First-principles data

chalcopyrite magnesium silicon diphosphide in I-42d, tetragonal, Na-for-Mg substitution, 1 in 16
functional: r2SCAN
remark: doubtful: the moment doesn't fit the electron count, so bands are partly filled on this k-mesh
net spin magnetisation per cell: 0.756 μB
largest local magnetic moment (spin contribution): 0.073 μB